Computed values

We ran r2SCAN+rVV10 on KRb5Br6 in C2/m, No. 12 and found that its hole effective mass along the b axis is 3.1 mₑ, its effective mass of holes in a direction inclined at 4° to [101] is 3.1 mₑ and its effective mass of holes in a direction inclined at 4° to [10−1] is 3.2 mₑ.
We ran r²SCAN on ZnBiRbF6 in P-31c, No. 163 and found that its effective hole mass parallel to the ab plane is 6.3 mₑ.